compound; system; theory; remark; log10(R_Mo(110)/R_SiO₂) for uptake at 250 °C; log10(R_Mo(110)/R_SiO₂) for uptake at 400 °C
clean Mo(110) vs. amorphous SiO₂ with 4.1 OH/nm²; "initial uptake of MoCl5 after the inhibitor tris(dimethylamino)(methyl)silane (100 Pa; a layer with a one-molecule gap in each cell wherever it stays), under 10 Pa of precursor"; transition-state theory on optB88-vdW//r2SCAN+rVV10 (no better than guessing on published processes); "r2SCAN+rVV10 missed its lab check on sticking probabilities; first steps on ideal surfaces, not a film's selectivity; one patch of a glass that a learned potential made; the slab has a lower form; this approach missed its lab check on selectivity; uptake on Mo(110) may be too high; uptake on SiO2 is rough"; 0.0; 0.3